perovskite-type CaHfO$_{3}$, (001)-oriented film under +2% biaxial strain, space group P21/m, pseudocubic setting with a ≤ b; PBEsol on r2SCAN+rVV10 geometries (remark: this method missed its lab check); optical dielectric constant along the a axis 4.46; ε^∞_bb 4.41; optical dielectric constant along the c axis 4.43
rutile TiO2 with 4 F for O and 1 Ti vacancy in 8 formula units, lowest arrangement found, stress-free, space group C2/m, the ideal rutile cell's axes a ≤ b; PBEsol on r2SCAN+rVV10 geometries (remark: this method missed its lab check); optical dielectric constant along the a axis 5.85; ε^∞_bb 5.85; optical dielectric constant along the c axis 6.38
Hf-substituted rutile TiO$_{2}$ (4 Hf_Ti per 8-f.u. cell), single stress-free SQS cell, Cm, axes as in undistorted rutile, a ≤ b; LDA (remark: the same calculation in PBEsol on the r2SCAN+rVV10 structure missed its lab check); optical dielectric constant along the a axis 5.73; ε^∞_bb 5.73; optical dielectric constant along the c axis 6.65
anatase TiO2, (101) film at +2% biaxial strain, space group C2/m, the ideal anatase cell's axes; PBEsol (remark: the same calculation in PBEsol on the r2SCAN+rVV10 structure missed its lab check); optical dielectric constant along the a axis 7.04; ε^∞_bb 6.64; optical dielectric constant along the c axis 6.29